* rhombohedral YOF [R-3m], interstitial Pd: r2SCAN (remark: this charge state isn't settled) palladium Bader net charge at a total defect charge of +2 0.73 e
* Al3GaP4 [#215], Pd incorporated on the Al sublattice (Pd(Al)), an ordered alloy: r2SCAN palladium Bader net charge at a total defect charge of +2 0.03 e, palladium Bader net charge at a total defect charge of -2 -0.12 e
* ZrHfO4 [#4], Pd incorporated on the Hf sublattice (Pd(Hf)), an ordered alloy: r2SCAN palladium Bader net charge at a total defect charge of +1 1.56 e, palladium Bader net charge at a total defect charge of 0 1.50 e, palladium Bader net charge at a total defect charge of -1 1.30 e, palladium Bader net charge at a total defect charge of -3 0.62 e, palladium Bader net charge at a total defect charge of -4 0.14 e
* Al2SbAs [P-4m2], Pd on Al's site, an ordered alloy: r2SCAN+rVV10 (remark: this charge state isn't settled) palladium Bader net charge at a total defect charge of -1 -0.32 e